{"formula": "substitutional Sb on one Si site 1.5 Å below the Si-terminated IrSi(011) surface", "case": "axes chosen so that b < a < c", "xc": "rev-vdW-DF2", "remark": "this method missed its lab check on pure metals; metastable, as the impurity lies lower away from the site", "substitution energy (Sb taken from gaseous SbH3 minus 3/2 H2, Si returned to solid Si) [eV]": 0.07}
{"formula": "Al₃Ta(110) slab with one Ni atom substituted at the Ta site 4.0 Å below its Al-terminated surface", "xc": "BEEF-vdW on rescaled rev-vdW-DF2 geometries", "remark": "the same calculation in rev-vdW-DF2 missed its lab check on pure metals", "substitution energy (Ni taken from ferromagnetic solid Ni, Ta returned to solid Ta) [eV]": 0.80}
{"formula": "Al_W in a-W₂C", "case": "site average", "xc": "RPBE on r2SCAN geometries", "remark": "not checked against measurements; a learned potential made the glass", "substitution energy (against bulk Al and bulk W) [eV]": -0.02}
{"formula": "Mo_Ni defect 5.0 Å beneath the Ni/Si-terminated (010) surface of NiSi", "case": "axes chosen so that b < a < c", "xc": "RPBE on rescaled rev-vdW-DF2 geometries", "remark": "the same calculation in rev-vdW-DF2 missed its lab check on pure metals", "substitution energy (Mo taken from solid Mo, Ni returned to ferromagnetic solid Ni) [eV]": 1.55}